DFT results

At the r2SCAN with HSE06 band edges level, a titanium interstitial defect (Tiᵢ) in zinc blende ZnS (space group F4̄3m) (remark: a lower state may be missing; less sure for a partly filled d or f shell; the host's gap may be too narrow; the guest may have taken a host atom's site) shows a transition level above valence band (+1/0) of 3.25 eV and a transition level below conduction band (+1/0) of 0.13 eV.
At the r2SCAN+rVV10 with HSE06 band edges level, a boron-on-sulfur substitution (B_S) in 1T-hafnium disulfide (remark: a charge may not be stable) shows a transition level above valence band (-2/-3) of 1.74 eV and a transition level below conduction band (-2/-3) of 0.11 eV.
At the DD-RSH-CAM level, a tungsten-on-indium substitution (W_In) in InAlP₂ (space group P4̄m2) (remark: spin-orbit coupling matters here, and is left out; less sure for a partly filled d or f shell; a charge may not be stable) shows a transition level above valence band (+2/+1) of 0.11 eV and a transition level below conduction band (+2/+1) of 2.26 eV.
At the DD-r2SCAN level, a bismuth-on-titanium substitution (Bi_Ti) in anatase titanium dioxide (total spin moment of 0 μB in the +1 charge state and 1 μB in the 0 charge state) (remark: one charge is never the lowest (negative U)) shows a transition level above valence band (+1/0) of 3.09 eV and a transition level below conduction band (+1/0) of 0.88 eV.
According to HSE06, a vacancy–oxygen defect pair (V_Ga–O_N) in gallium nitride (total spin moment of 2 μB in the 0 charge state and 1 μB in the -1 charge state) (remark: the spin is unsure) has a transition level above valence band (0/-1) of 1.43 eV and a transition level below conduction band (0/-1) of 1.78 eV.
According to HSE06, a phosphorus-on-magnesium substitution (P_Mg) in MgZn₃Se₄ (space group P4̄3m) (atomically ordered alloy) (remark: a charge may not be stable; the host's gap may be too narrow) has a transition level above valence band (+3/+2) of 0.57 eV, a transition level below conduction band (+3/+2) of 2.07 eV, a transition level above valence band (+2/+1) of 0.68 eV and a transition level below conduction band (+2/+1) of 1.96 eV.
According to r2SCAN with HSE06 band edges, a carbon-on-zinc substitution (C_Zn) in MgZn₇Se₈ (space group F4̄3m) (site 24g of an ordered alloy, 4 Se neighbours, ⟨d⟩ = 2.46 Å) (remark: the host's gap may be too narrow) has a transition level above valence band (+2/+1) of 0.66 eV, a transition level below conduction band (+2/+1) of 1.83 eV, a transition level above valence band (+1/0) of 1.29 eV, a transition level below conduction band (+1/0) of 1.21 eV, a transition level above valence band (0/-1) of 1.84 eV and a transition level below conduction band (0/-1) of 0.66 eV.
At the r2SCAN with HSE06 band edges level, a platinum-on-hafnium substitution (Pt_Hf) in HZO (space group P2₁) (atomically ordered alloy) (remark: spin-orbit coupling matters here, and is left out; less sure for a partly filled d or f shell; the host's gap may be too narrow) shows a transition level above valence band (0/-1) of 2.83 eV, a transition level below conduction band (0/-1) of 2.87 eV, a transition level above valence band (-1/-2) of 3.17 eV, a transition level below conduction band (-1/-2) of 2.54 eV, a transition level above valence band (-2/-4) of 3.97 eV and a transition level below conduction band (-2/-4) of 1.74 eV.
According to r2SCAN with HSE06 band edges + a polaron self-interaction correction, a phosphorus-on-sulfur substitution (P_S) in Zn₄SeS₃ (space group P4̄3m) (atomically ordered alloy) (remark: may be too deep; the host's gap may be too narrow; this method missed its lab check) has a transition level above valence band (0/-1) of 0.86 eV and a transition level below conduction band (0/-1) of 2.17 eV.
At the DD-r2SCAN level, a vacancy–zinc defect pair (V_As–Zn_Ga) in gallium arsenide (total spin moment of 1 μB in the -1 charge state and 0 μB in the -2 charge state) (remark: one charge is never the lowest (negative U)) shows a transition level above valence band (-1/-2) of 1.09 eV and a transition level below conduction band (-1/-2) of 0.26 eV.
At the r2SCAN level, a vacancy–arsenic defect pair (V_Si–As_Si) in 4H-silicon carbide (energetically preferred configuration in each charge state) (remark: its two charges lie on unlike sites or axes; not checked against measurements) shows a transition level above valence band (-2/-3) of 2.45 eV, a pressure coefficient of the transition level's height above the valence band (-2/-3) of 8 meV/GPa and a pressure coefficient of the transition level's depth below the conduction band (-2/-3) of -6 meV/GPa.
According to DD-r2SCAN, a fluorine–carbon defect pair (F_O–C_O) in α-quartz silica (total spin moment of 0 μB in the +3 charge state and 1 μB in the +2 charge state) (remark: one charge is never the lowest (negative U); the pair isn't bound at some charges; an unsure charge correction) has a transition level above valence band (+3/+2) of 2.68 eV and a transition level below conduction band (+3/+2) of 7.91 eV.
According to r2SCAN with HSE06 band edges, interstitial Fe in B-Nb2O5 (space group C2/c) (remark: a lower state may be missing; less sure for a partly filled d or f shell; a charge may not be stable; the host's gap is unsure) has a transition level above valence band (+4/+3) of 1.29 eV and a transition level below conduction band (+4/+3) of 2.77 eV.
At the DD-RSH-CAM level, a copper interstitial defect (Cuᵢ) in silicon carbodiimide nitride (space group Aea2) (remark: a lower state may be missing; less sure for a partly filled d or f shell; a charge may not be stable; an unsure finite-size correction; the carriers may be the host's own; this method missed its lab check) shows a transition level above valence band (-3/-5) of 7.44 eV and a transition level below conduction band (-3/-5) of 0.02 eV.
According to DD-RSH-CAM, an erbium-on-molybdenum substitution (Er_Mo) in 2H-molybdenum diselenide (space group P6₃/mmc) (remark: the carriers may be the host's own; this method missed its lab check; 4f levels left out) has a transition level above valence band (0/-1) of 0.30 eV, a transition level below conduction band (0/-1) of 1.09 eV, a transition level above valence band (-1/-2) of 0.75 eV and a transition level below conduction band (-1/-2) of 0.63 eV.
According to DD-r2SCAN, an oxygen–hafnium defect pair (Oᵢ–Hf_Si) in β-silicon nitride (energetically preferred configuration in each charge state) (remark: not checked against measurements) has a transition level above valence band (0/-2) of 2.80 eV, a pressure coefficient of the transition level's height above the valence band (0/-2) of 2 meV/GPa and a pressure coefficient of the transition level's depth below the conduction band (0/-2) of 12 meV/GPa.